First-principles data

According to r²SCAN, Co13Ni2 (space group P-1) has a K0 of 205 GPa.

At the r²SCAN level, monoclinic FePSe (space group P21/c) shows a K0 of 147 GPa.

According to r²SCAN, tetragonal BaCa2Ti2O7 (space group I4/mmm) has a K0 of 160 GPa.

At the r²SCAN level, monoclinic Mn4Al3 (space group C2/m) shows a K0 of 74 GPa.

According to r2SCAN+rVV10, Ga4Bi3As (space group P-43m) has a K0 of 50 GPa.

According to r²SCAN, monoclinic Pr2Sm3Sn4 (space group P21/c) has a K0 of 60 GPa.

At the r²SCAN level, orthorhombic Mn11Ge8 (space group Pnma) shows a K0 of 80 GPa.

At the r2SCAN+U+rVV10 level, KFeH4P4O14 (space group P-1) shows a K0 of 41 GPa.

According to r²SCAN, rhombohedral Ba2Au17 (space group R-3m) (no spin) has a K0 of 112 GPa.

According to r²SCAN, cubic Ti2Ni (space group Fd-3m) has a K0 of 151 GPa.

According to r2SCAN+U, orthorhombic Sr4Mn3O10 (space group Cmce) has a K0 of 116 GPa.

According to r2SCAN+U, Sr16V12O39 (space group P1) has a K0 of 147 GPa.

At the r²SCAN level, Ti2ReAl3 (space group P63/mmc) shows a K0 of 155 GPa.

According to r²SCAN, tetragonal Mg3MoN4 (space group I-42m) has a K0 of 132 GPa.

At the r²SCAN level, L1₁-ordered PtCu shows a K0 of 219 GPa.

At the r²SCAN level, tetragonal TiTaSi (space group I4/mmm) shows a K0 of 183 GPa.